Calculated properties

Calculations on a thin (101)-oriented layer of IrTa (~11 Å thick ({210} of the parent cubic lattice), outermost Ir replaced by Pd) with GGA-PBEsol yield an electronic density of states near the Fermi level (within about 0.2 eV) of 0.859 states/eV per atom. With r²SCAN, we obtain for the InZr$_2$N (11$\bar{2}$0) surface (space group R$\bar{3}$m, rhombohedral) (6.5 Å thick film) an electronic density of states near the Fermi level (within about 0.2 eV) of 0.549 states/eV per atom.